{"formula": "HfIr₃B₄", "sg": "No. 176", "case": "holes", "xc": "r2SCAN + SOC", "remark": "The undoped crystal's own electrons and holes change the coefficient by 10 μV/K or more up to 10²¹ per cm³ at 300 K, up to 10²¹ at 600 K and up to 10²¹ at 900 K, and the second set's often at heavier doping and lower temperature too. Those values, of which some even have their sign reversed, hang on the overlap, and on giving electrons and holes the same relaxation time. r2SCAN can close a real gap. HSE06 gives these bands no gap", "highest power factor over relaxation time (300 K) [×10¹⁰ W/(m K² s)]": 0.0019, "highest power factor over relaxation time (600 K) [×10¹⁰ W/(m K² s)]": 0.035, "highest power factor over relaxation time (900 K) [×10¹⁰ W/(m K² s)]": 6.3e-06}
{"formula": "Ag₃PO₄", "sg": "No. 31", "case": "electron carriers", "xc": "r2SCAN + SOC", "remark": "The undoped crystal's own electrons and holes change the coefficient by 10 μV/K or more up to 10¹⁸ per cm³ at 600 K and up to 10¹⁹ at 900 K, and the second set's often at heavier doping and lower temperature too. Those values hang on the gap, and on giving electrons and holes the same relaxation time. r2SCAN usually makes a gap too narrow. HSE06 gives these bands a gap of 1.85 eV", "highest power factor over relaxation time (300 K) [×10¹⁰ W/(m K² s)]": 2.7, "highest power factor over relaxation time (600 K) [×10¹⁰ W/(m K² s)]": 7.5, "highest power factor over relaxation time (900 K) [×10¹⁰ W/(m K² s)]": 14}
{"formula": "Li₃Ga(BO₃)₂", "sg": "No. 2", "case": "at 600 K", "xc": "r²SCAN", "lattice thermal conductivity [W/(m K)]": 2.7, "isotopically pure lattice thermal conductivity [W/(m K)]": 2.8, "lattice thermal conductivity in 100 nm grains [W/(m K)]": 2.4, "lattice thermal diffusivity [mm²/s]": 0.76, "isochoric heat capacity [MJ/(m³ K)]": 3.63, "heat capacity weighted anharmonic linewidth percent of frequency": 5.9}
{"formula": "K₂NdP₅O₁₅", "sg": "No. 9", "xc": "r²SCAN", "largest shear thickness coupling k2 [%]": 1.8, "largest clamped film e31f [C/m²]": 0.23, "largest harvesting figure [GPa]": 0.91}
{"formula": "Cd₄ZnS₅", "sg": "No. 160", "xc": "r²SCAN", "largest Pockels coefficient [pm/V]": 3.69, "largest n3r [pm/V]": 48.4, "largest n3r over the permittivity along the field [pm/V]": 5.43}
{"formula": "CaV(BO₃)₂", "sg": "No. 2", "xc": "r2SCAN+U", "remark": "without LO-TO splitting", "highest zone-center phonon frequency [cm-1]": 1250}
{"formula": "BiAlRhO₆", "sg": "No. 163", "xc": "r²SCAN", "mean on site force constant (Bi) [N/m]": 250, "mean on site force constant (Al) [N/m]": 264, "mean on site force constant (Rh) [N/m]": 598, "mean on site force constant (O) [N/m]": 206}
{"formula": "BiCdSe2Br", "sg": "Pnma", "xc": "r2SCAN+rVV10", "highest phonon frequency [cm-1]": 209, "highest longitudinal phonon frequency at gamma [cm-1]": 209, "mean phonon frequency [cm-1]": 107, "Debye temperature of the mean phonon frequency [K]": 205, "widest phonon gap [cm-1]": 0, "zero point energy [meV/atom]": 19.8}
{"formula": "Ca2ZnAsP", "sg": "Cmc21", "xc": "r²SCAN", "vibrational free energy (50 K) [meV/atom]": 32, "vibrational free energy (100 K) [meV/atom]": 29, "vibrational free energy (200 K) [meV/atom]": 12, "vibrational free energy (298 K) [meV/atom]": -17, "vibrational free energy (600 K) [meV/atom]": -146, "vibrational free energy (1000 K) [meV/atom]": -376}
{"formula": "filled skutterudite CeFe₄P₁₂", "xc": "r²SCAN", "remark": "without LO-TO splitting", "highest zone-center phonon frequency [cm-1]": 421}
{"formula": "LaInS₃", "sg": "No. 62", "xc": "HSE", "electronic permittivity": 7.56, "refractive index": 2.75, "birefringence": 0.053, "reflectance below the gap": 0.218, "electronic polarisability [Å³ per formula unit]": 18.2}
{"formula": "Ba₂AgSbO₆", "sg": "No. 87", "case": "at 300 K", "xc": "r²SCAN", "lattice thermal conductivity [W/(m K)]": 2.0, "isotopically pure lattice thermal conductivity [W/(m K)]": 2.1, "lattice thermal conductivity in 100 nm grains [W/(m K)]": 1.7, "lattice thermal diffusivity [mm²/s]": 0.86, "isochoric heat capacity [MJ/(m³ K)]": 2.37, "heat capacity weighted anharmonic linewidth percent of frequency": 7.4}
{"formula": "YAlO₃", "sg": "No. 62", "case": "Al 2p core level, reference: aluminium, in space group 225", "xc": "r²SCAN", "binding energy from the valence band top [eV]": 71.69, "binding energy shift [eV]": -1.01, "initial state part of the shift [eV]": -3.24, "screening part of the shift [eV]": 2.23}
{"formula": "GaTeCl", "sg": "No. 58", "case": "at 600 K", "xc": "r2SCAN+rVV10", "lattice thermal conductivity (a) [W/(m K)]": 1.1, "lattice thermal conductivity (b) [W/(m K)]": 0.42, "lattice thermal conductivity (c) [W/(m K)]": 1.5}
{"formula": "SrBr₂·H₂O", "sg": "No. 62", "xc": "HSE", "electronic permittivity": 3.06, "refractive index": 1.75, "birefringence": 0.016, "reflectance below the gap": 0.074, "electronic polarisability [Å³ per formula unit]": 11.1}
{"formula": "RuTa₂O₇F", "sg": "No. 65", "case": "at 300 K", "xc": "r²SCAN", "frequency below which heat is carried in 100 nm grains (50%) [cm-1]": 107, "frequency below which heat is carried in 100 nm grains (90%) [cm-1]": 300}